Calculated properties

According to r2SCAN+rVV10, a 5-layer stack of MoS2 in AbA BcB CbC AcA CaC stacking (stacking listed bottom to top, anions in uppercase) has a lattice constant (fixed at the lone layer's) of 3.171 Å.